| formula | space group | method | result |
|---|---|---|---|
| K₄ICl₃ | Cmmm | r2SCAN+rVV10 | electron mass (along a) 0.42 m_e; electron mass (along b) 0.43 m_e; electron mass (along c) 0.44 m_e |
| NaNpTiO6 | P-31c | r2SCAN | electron mass (in the ab plane) 36 m_e |
| Li₈Mn₄O₁₁ | P1 | r2SCAN+U | electron mass (at 19° from the normal to the bc plane) 21 m_e; electron mass (at 18° from c) 44 m_e |
| CuMoF₆ | P-1 | r2SCAN+U | electron mass (at 43° from c) 6.4 m_e; electron mass (at 9° from the normal to the ac plane) 11 m_e; electron mass (at 45° from a) 46 m_e |
| MgInGaF₆ | P312 | r2SCAN | electron mass (in the ab plane) 0.77 m_e; electron mass (along c) 0.89 m_e |
| C₁₀H₁₂I₂N₂ | P-1 | r2SCAN+rVV10 | electron mass (at 7° from a) 3.1 m_e; electron mass (at 15° from b) 7.4 m_e; electron mass (at 2° from the normal to the ab plane) 26 m_e |
| Fr2O | R-3m | r2SCAN+rVV10 | electron mass (in the ab plane) 0.24 m_e; electron mass (along c) 0.30 m_e |
| CsRbGeTeS₂ | C2/m | r2SCAN+rVV10 | electron mass (at 9° from the normal to the bc plane) 0.80 m_e; electron mass (along b) 1.9 m_e; electron mass (at 9° from c) 3.7 m_e |
| KO4H4F | Pbca | r2SCAN | electron mass (along b) 1.8 m_e; electron mass (along c) 4.2 m_e; electron mass (along a) 6.8 m_e |
| FrTmHgSe₃ | Cmcm | r2SCAN+rVV10 | electron mass (along c) 0.21 m_e; electron mass (along a) 0.24 m_e; electron mass (along b) 0.41 m_e |
| UZr₂F₁₁ | Ibam | r2SCAN+U | electron mass (along a) 2.0 m_e; electron mass (along b) 2.5 m_e |
| C₁₆H₂₈Cl₂F₆P₂Pd | P-1 | r2SCAN+rVV10 | electron mass (along c) 5.0 m_e |
| Fr₄Ca₃Cl₁₀ | I4/mmm | r2SCAN+rVV10 | electron mass (in the ab plane) 0.41 m_e; electron mass (along c) 1.0 m_e |
| La₂CuCoO₆ | R-3 | r2SCAN+U | electron mass (in the ab plane) 1.6 m_e; electron mass (along c) 1.2 m_e |
| IrO(Se₂O₅)(SeO₃) | Cc | r2SCAN+rVV10 | electron mass (at 10° from [101]) 2.4 m_e; electron mass (along b) 7.8 m_e; electron mass (at 15° from [10−1]) 11 m_e |
| Cs4RbKBi2 | P-6m2 | r2SCAN+rVV10 | electron mass (in the ab plane) 0.18 m_e; electron mass (along c) 0.15 m_e |
| RbPbSb | P63mc | r2SCAN+rVV10 | electron mass (in the ab plane) 0.25 m_e; electron mass (along c) 0.80 m_e |
| FeU2Se5 | C2/c | r2SCAN | electron mass (at 10° from the normal to the ab plane) 6.6 m_e; electron mass (at 10° from a) 12 m_e; electron mass (along b) 23 m_e |
| C₁₈H₂₄MgN₂O₁₀ | P-1 | r2SCAN+rVV10 | electron mass (at 7° from the normal to the bc plane) 5.6 m_e; electron mass (at 7° from [01−1]) 12 m_e; electron mass (at 5° from [011]) 30 m_e |
| Au(SeO₃)Cl | P-1 | r2SCAN+rVV10 | electron mass (at 3° from b) 0.59 m_e; electron mass (at 28° from [10−1]) 1.8 m_e; electron mass (at 24° from [101]) 7.0 m_e |
| KNa₂BiBr₆ | R3 | r2SCAN+rVV10 | electron mass (in the ab plane) 1.9 m_e; electron mass (along c) 6.3 m_e |
| C₁₁H₁₆NO₅P | P2₁ | r2SCAN+rVV10 | electron mass (along b) 1.8 m_e |
| CeGd₂TaO₇ | Cmcm | r2SCAN+U | electron mass (along c) 0.99 m_e; electron mass (along b) 2.7 m_e; electron mass (along a) 4.4 m_e |
| Tl₃Y₂NpTe₆ | C2/m | r2SCAN+rVV10 | electron mass (along a) 0.38 m_e; electron mass (along b) 0.40 m_e; electron mass (normal to the ab plane) 41 m_e |
| RbBe4(BO3)3 | Pnma | r2SCAN | electron mass (along c) 0.51 m_e; electron mass (along a) 0.60 m_e; electron mass (along b) 0.65 m_e |
| Rb₂LiMnH₆ | P-3m1 | r2SCAN | electron mass (in the ab plane) 2.5 m_e; electron mass (along c) 1.1 m_e |
| FeInAlF₆ | C2 | r2SCAN+U | electron mass (along b) 1.4 m_e; electron mass (at 2° from [101]) 1.8 m_e; electron mass (at 5° from [10−1]) 2.5 m_e |
| RbLaHgSe₃ | Cmcm | r2SCAN+rVV10 | electron mass (along a) 0.22 m_e; electron mass (along c) 0.26 m_e; electron mass (along b) 0.39 m_e |
| CrH2P3O10 | P21/c | r2SCAN+U | electron mass (at 8° from the normal to the bc plane) 28 m_e; electron mass (along b) 40 m_e; electron mass (at 8° from c) 46 m_e |
| LiAgCu₂O₂ | Ibam | r2SCAN | electron mass (along c) 0.87 m_e; electron mass (along a) 1.1 m_e; electron mass (along b) 1.4 m_e |
| PS₅Cl | P1 | r2SCAN+rVV10 | electron mass (at 7° from [011]) 0.82 m_e; electron mass (at 16° from [101]) 1.7 m_e; electron mass (at 14° from [110]) 2.0 m_e |
| MgInGaSe₄ | I-4 | r2SCAN+rVV10 | electron mass (in the ab plane) 0.20 m_e; electron mass (along c) 0.26 m_e |